## Rb$_3$LiMg$_4$Te$_4$Br$_4$ [P-43m]
r2SCAN+rVV10 results
atomic volume: 35.3 Å³ per atom

## Nb$_3$V$_8$S$_{21}$ [P-3]
DFT-r2SCAN results
remark: the magnetic order is undecided
net magnetization: 0.00 μB/atom

## KMn$_{15}$S$_{15}$Cl [Cm]
DFT-r2SCAN results
largest site-resolved magnetic moment: 4.19 μB
saturation magnetisation μ_0M_s: 0.08 T
energy by which FM order is favored over the best competing order: -156 meV per magnetic atom

## Be$_4$Te$_3$Se [I-42m], (103) slab
r2SCAN+rVV10 results
surface formation energy: 0.79 J/m2

## Zr$_{16}$InC$_8$Te$_7$ [P-6m2]
DFT-r2SCAN results
atomic volume: 18.2 Å³ per atom

## Au$_2$Ir$_3$Te$_9$ [Cmcm]
DFT-r2SCAN results
formation energy from the elements: -0.12 eV per atom

## TlInP$_2$ [P-4m2]
r2SCAN+rVV10 results
elastic shear modulus: 30 GPa
Young's modulus: 79 GPa

## Tl2WO6 [Pbcn]
DFT-r2SCAN results
elastic shear modulus: 36 GPa
Young's modulus: 95 GPa